Computed values

* hexagonal V4FeGaC2 (P-6m2): DFT (r2SCAN) average Bader volume per V atom 9.5 Å^3, average Bader volume per Fe atom 16.0 Å^3, average Bader volume per Ga atom 17.4 Å^3, average Bader volume per C atom 10.4 Å^3
* tetragonal Ag4Sn (I4/m): DFT (r2SCAN) average Bader volume per Ag atom 18.0 Å^3, average Bader volume per Sn atom 20.4 Å^3
* NbRhAl (P63/mmc): DFT (r2SCAN) average Bader volume per Nb atom 14.7 Å^3, average Bader volume per Rh atom 22.9 Å^3, average Bader volume per Al atom 8.0 Å^3
* YMoON2 (P1): DFT (r2SCAN) average Bader volume per Y atom 12.5 Å^3, average Bader volume per Mo atom 9.9 Å^3, average Bader volume per O atom 12.1 Å^3, average Bader volume per N atom 12.5 Å^3
* tetragonal TiAgZn (P4/nmm): DFT (r2SCAN) average Bader volume per Ti atom 14.9 Å^3, average Bader volume per Ag atom 17.2 Å^3, average Bader volume per Zn atom 16.3 Å^3
* orthorhombic NbFeAl (Imma): DFT (r2SCAN) average Bader volume per Nb atom 16.4 Å^3, average Bader volume per Fe atom 17.9 Å^3, average Bader volume per Al atom 9.3 Å^3
* Ba2CaMg9 (R-3m): DFT (r2SCAN) average Bader volume per Ba atom 33.1 Å^3, average Bader volume per Ca atom 19.6 Å^3, average Bader volume per Mg atom 30.9 Å^3
* TiNbInC (P-6m2): DFT (r2SCAN) average Bader volume per Ti atom 10.1 Å^3, average Bader volume per Nb atom 14.6 Å^3, average Bader volume per In atom 24.1 Å^3, average Bader volume per C atom 12.5 Å^3
* monoclinic Li3CuNp2Se6 (C2/m): DFT (r2SCAN) average Bader volume per Li atom 4.0 Å^3, average Bader volume per Cu atom 14.3 Å^3, average Bader volume per Np atom 19.9 Å^3, average Bader volume per Se atom 33.4 Å^3
* orthorhombic NiPt3Sn (Pnma): DFT (r2SCAN) average Bader volume per Ni atom 10.4 Å^3, average Bader volume per Pt atom 17.6 Å^3, average Bader volume per Sn atom 13.7 Å^3
* monoclinic K6Ti2OS6 (P2_1/c): r²SCAN+rVV10 average Bader volume per K atom 22.4 Å^3, average Bader volume per Ti atom 9.8 Å^3, average Bader volume per O atom 17.9 Å^3, average Bader volume per S atom 40.4 Å^3
* AgCrZrS4 (P2/m): DFT (r2SCAN) average Bader volume per Ag atom 18.5 Å^3, average Bader volume per Cr atom 9.8 Å^3, average Bader volume per Zr atom 12.2 Å^3, average Bader volume per S atom 25.8 Å^3
* Ba2FeOsO6 (R-3m): r²SCAN+U average Bader volume per Ba atom 21.9 Å^3, average Bader volume per Fe atom 7.7 Å^3, average Bader volume per Os atom 10.3 Å^3, average Bader volume per O atom 12.5 Å^3
* orthorhombic MnFeAl12 (Amm2): DFT (r2SCAN) average Bader volume per Mn atom 30.0 Å^3, average Bader volume per Fe atom 31.3 Å^3, average Bader volume per Al atom 12.2 Å^3
* tetragonal ordered Sr3In0.5Ga0.5 (I4/mmm): DFT (r2SCAN) average Bader volume per Sr atom 39.4 Å^3, average Bader volume per In atom 58.4 Å^3, average Bader volume per Ga atom 53.1 Å^3
* orthorhombic VMo2Ir3 (Pmmm): DFT (r2SCAN) average Bader volume per V atom 9.4 Å^3, average Bader volume per Mo atom 12.6 Å^3, average Bader volume per Ir atom 17.3 Å^3
* monoclinic TlMgRuF6 (Cm): DFT (r2SCAN) average Bader volume per Tl atom 33.3 Å^3, average Bader volume per Mg atom 4.4 Å^3, average Bader volume per Ru atom 12.4 Å^3, average Bader volume per F atom 14.4 Å^3
* hexagonal Ca2Au6Ge3 (P-62m): DFT (r2SCAN) average Bader volume per Ca atom 14.2 Å^3, average Bader volume per Au atom 24.3 Å^3, average Bader volume per Ge atom 17.8 Å^3
* Rb4Cu2BiAs (Amm2): r²SCAN+rVV10 average Bader volume per Rb atom 30.7 Å^3, average Bader volume per Cu atom 25.8 Å^3, average Bader volume per Bi atom 53.6 Å^3, average Bader volume per As atom 40.4 Å^3
* C17H16BrNO (P21): r²SCAN+rVV10 average Bader volume per C atom 10.0 Å^3, average Bader volume per H atom 6.4 Å^3, average Bader volume per O atom 17.9 Å^3, average Bader volume per N atom 12.3 Å^3, average Bader volume per Br atom 36.5 Å^3
* orthorhombic Ag5Al3 (Pmm2): DFT (r2SCAN) average Bader volume per Ag atom 19.1 Å^3, average Bader volume per Al atom 12.3 Å^3
* monoclinic Rb3TaH8 (C2/c): DFT (r2SCAN) average Bader volume per Rb atom 28.7 Å^3, average Bader volume per Ta atom 12.5 Å^3, average Bader volume per H atom 11.6 Å^3
* Na2PbPaCl8 (P2/m): r²SCAN+rVV10 average Bader volume per Na atom 9.4 Å^3, average Bader volume per Pb atom 24.7 Å^3, average Bader volume per Pa atom 19.7 Å^3, average Bader volume per Cl atom 34.8 Å^3
* orthorhombic Ba2NiRhBi4 (Amm2): r²SCAN+rVV10 average Bader volume per Ba atom 28.3 Å^3, average Bader volume per Ni atom 17.2 Å^3, average Bader volume per Rh atom 23.0 Å^3, average Bader volume per Bi atom 33.8 Å^3